First-principles data

crystal	case	functional	remark	saddle-point energy relative to the isolated reactants [eV]	ΔE‡ (from the adsorbed state) [eV]
methylated amorphous SiO2 as a model for SiOCH, with 2.8 Si–CH3 nm⁻² and 1.4 OH nm⁻²	reaction O-[C5H10F3Si]* + Ru(EtCp)2 → O-Ru(EtCp)* + [C5H10F3Si]EtCp (Ru(EtCp)2 = bis(ethylcyclopentadienyl)ruthenium) at a full inhibitor layer of (dimethylamino)dimethyl(3,3,3-trifluoropropyl)silane (bound by SiMe2(C2H4CF3)(NMe2) + H* → SiC5H10F3* + C2H7N; 0.7 per nm²), 1.45 nm² cell	ωB97M-V//r2SCAN+rVV10	not checked against measurements; a higher saddle may lie on the way; from a constrained structure, not a true saddle; one patch of a glass that a learned potential made; the slab may have a lower form	2.69	3.51